Calculated properties

A neutral Ta-site vacancy in NbTaO$_{5}$ in Pm (28-atom supercell) was studied in GGA-PBEsol (remark: doubtful: the moment doesn't fit the electron count, so bands are partly filled on this k-mesh), where its total spin moment m$_{s}$ of the cell equals 4.561 μ_B and its maximum site-projected spin moment equals 0.891 μ_B.
Within GGA-PBEsol, a (111) thin film of Ag$_{3}$Mg (approximately 7 Å thick, with Cd on the outermost Mg sites) is found to have a work function of 4.49 eV.
Pd$_{3}$PtGe$_{2}$Si$_{2}$ in Pm was studied in PW91, where its ΔE$_{f}$ equals -0.46 eV atom⁻¹.
Ag$_{2}$Na$_{2}$SeTe in P4mm was studied in GGA-PBEsol, where its a-axis lattice constant equals 4.344 Å, its unit-cell parameter c equals 7.310 Å, its ρ$_{calc}$ equals 5.636 g/cm3, its average nearest-neighbor distance ⟨d$_{NN}$⟩ equals 2.882 Å and its average distance d$_{avg}$ from Se to the 9 nearest atoms equals 2.954 Å.
Within BLYP, a neutral Mo-site vacancy in Chevrel-phase Mo$_{6}$BaS$_{8}$ (supercell size: 30 atoms, reference: pure elements) (remark: doubtful: it includes the strain energy of another functional's geometry) is found to have a defect formation energy of 1.71 eV.
A neutral Ga vacancy (site 2 of 5) in InGa5N6 in P3m1 (36-atom cell) was studied in GGA-PBEsol (remark: doubtful: the moment doesn't fit the electron count, so bands are partly filled on this k-mesh), where its total spin moment m$_{s}$ of the cell equals 2.152 μ_B and its maximum site-projected spin moment equals 0.275 μ_B.
Within PET-OMAD-S (machine-learned potential), germanium diselenide(110) in I$\bar{4}$2d (thickness t = 8.6 Å) is found to have a γ$_{surf}$ of 0.51 J m⁻².
Within GGA-PBEsol, ordered WGe$_{0.5}$Si$_{1.5}$(010) in Cmmm (thickness t = 11.9 Å) is found to have a work function of 4.47 eV.
The (001) surface of NaH in Fm-3m (7.2 Å film) was studied in HSE06@PBE, where its VBM depth below vacuum equals 4.87 eV.
Within PET-OMAD-S (machine-learned potential), Al6AsNSb4 in P3m1 is found to have a highest Γ-point phonon frequency of the simulation cell of 700.7 cm-1.
An ultrathin sheet of ordered SnSe$_{1.25}$S$_{0.75}$ was studied in LDA, where its E$_{vac}$ − E$_{CBM}$ equals 5.56 eV.
Within optB88-vdW, As$_{2}$SSeBrCl in Pm (remark: doubtful: it includes the strain energy of another functional's geometry) is found to have a ΔE$_{mix}$ vs. P21/m As$_{2}$SSeBr$_{2}$ and P21/m As$_{2}$SSeCl$_{2}$ of 1.938 meV/atom.
A neutral Se-site vacancy (next to 1 Mo and 2 W) in MoW$_{2}$S$_{4}$Se$_{2}$ in Cm (supercell size: 27 atoms, reference: pure elements) was studied in PET-OMat-S+D3(BJ) (machine-learned potential), where its defect formation energy equals 2.96 eV.
GaInS$_{3}$(010) in Cc (thickness t = 10.0 Å) was studied in PET-OMAD-S (machine-learned potential), where its γ$_{surf}$ equals 0.60 J m⁻².
ordered Na$_{0.5}$Li$_{0.5}$Cl(11$\bar{2}$0) in R$\bar{3}$m (thickness t = 5.6 Å) was studied in GGA-PBEsol, where its E$_{vac}$ − E$_{CBM}$ equals 1.80 eV.
Ag substituting for Zn in ZnSr$_{2}$N$_{2}$ in I4/mmm (1 in every 5 substituted) was studied in revPBE+D3(BJ) (remark: doubtful), where its total spin moment m$_{s}$ of the cell equals 0.320 μ_B and its maximum site-projected spin moment equals 0.067 μ_B.
Within PET-OMat-S (machine-learned potential), Pt$_{3}$PdS$_{4}$ in Fmmm is found to have a ΔE$_{f}$ of -0.43 eV atom⁻¹.
A neutral Ru-site vacancy in Ru$_{2}$B$_{3}$ in P6$_{3}$/mmc (40-atom supercell) was studied in r²SCAN, where its average outward displacement of the defect's nearest neighbors equals -0.073 Å and its displacement d$_{max}$ of the most displaced host atom equals 0.098 Å.
ordered Al$_{0.75}$Ga$_{0.25}$P in P$\bar{4}$3m was studied in r²SCAN, where its highest Γ-point phonon frequency of the simulation cell equals 439.1 cm-1 and its ΔE$_{mix}$ vs. F$\bar{4}$3m AlP and F$\bar{4}$3m GaP equals 2.593 meV/atom.
A neutral O vacancy (next to 4 Zn) in MgZn2O3 in P3m1 (under +0.75% of biaxial strain in the (0001) plane ({111} on the underlying cubic axes), 24-atom cell) was studied in GGA-PBE, where its average outward displacement of the defect's nearest neighbors equals -0.157 Å and its displacement d$_{max}$ of the most displaced host atom equals 0.250 Å.
zinc-blende cadmium sulphide(110) (thickness t = 18.6 Å) was studied in HSE06@PBE, where its E$_{vac}$ − E$_{CBM}$ equals 4.39 eV. Experimentally, CdS (P63mc) has an electron affinity of 4.5 eV (approximate value).
TiSSe in P3m1 was studied in PBE+D3(BJ), where its a-axis lattice constant equals 3.418 Å and its unit-cell parameter c equals 17.17 Å.
Within PBE+D3(BJ), a sheet of Hf2Sn2S3Se5 in Cm (2 layers) is found to have a harmonic average of the effective mass of holes over crystal directions of 0.343 mₑ.
Within HSE06@PBE, a (110) film of GaSb (about 9 Å thick, with As for the outermost Sb) is found to have a theoretical energy band gap of 0.99 eV.
Within LDA, indium bismuthide(001) in P4/nmm (thickness t = 14.7 Å) (remark: doubtful) is found to have a D(E) averaged from about 0.2 eV below to about 0.2 eV above E$_{F}$ of 0.349 states/eV per atom.
Within SevenNet-l3i5 (machine-learned potential), ilmenite-type zinc metatitanate is found to have a cell volume per atom of 10.7 Å³/atom.
CrCuBr$_{4}$ in P2/m was studied in rVV10, where its D(E) averaged from about 0.2 eV below to about 0.2 eV above E$_{F}$ equals 0.466 states/eV per atom, its spin polarisation of the electronic states near the Fermi level equals 87.30 % and its maximum site-projected spin moment equals 2.869 μ_B.
Within PBE+D3(BJ), an ultrathin sheet of CdI2-type hafnium disulphide (number of layers: 5) is found to have a theoretical energy band gap of 1.01 eV. Experimentally, bulk HfS2 (P-3m1) has a band gap of 1.96 eV.
GaInAsP in I2$_{1}$2$_{1}$2$_{1}$ was studied in HSE (remark: doubtful: it includes the strain energy of another functional's geometry), where its ΔE$_{mix}$ vs. P$\bar{4}$m2 InGaP$_{2}$ and P$\bar{4}$m2 InGaAs$_{2}$ equals 3.214 meV/atom.
Bi substituting for Te (site 3 of 5) in Mn$_{2}$Cd$_{3}$Te$_{5}$ in Cm (1 in every 15 substituted) was studied in GGA-PBE, where its a-axis lattice constant equals 8.012 Å, its cell parameter along the b axis equals 4.628 Å, its unit-cell parameter c equals 18.82 Å, its ⟨d$_{NN}$⟩ (dopant site, 4-fold coordination) equals 2.796 Å and its relative change in volume per atom equals -0.283 %.
The (11-20) surface of GeSi2C2Sn in P3m1 (3.5 Å film) was studied in SevenNet-0 (machine-learned potential), where its γ$_{surf}$ equals 0.81 J m⁻².
Within PBE+D3(BJ), AlGaSbAs in Pm (remark: doubtful: the gap is so narrow that the bands may be inverted) is found to have a harmonic average of the effective mass of holes over crystal directions of 0.141 mₑ.